Computed values

formula, system, functional, remark, core-level Cl 2p3/2 binding-energy shift (relative to Cl bonded to Hf in gaseous HfCp2Cl2) [eV]
"surface of dried amorphous SiO2, with exposed Si atoms under strain and 1.4 free OH per square nanometre", "Cl atom (bonded to Hf, and to Si of the surface; Cl-Hf 2.65 Å, Cl-surface Si 2.21 Å) of intact adsorbed HfCp2Cl2, adsorbed at a surface density of 0.69 × 10¹⁴ per cm²", HSE06 ΔSCF on r2SCAN+rVV10 geometries, "not checked against measurements; one small patch, and a learned potential made the glass; the surface is metastable, as it has a lower form", 1.84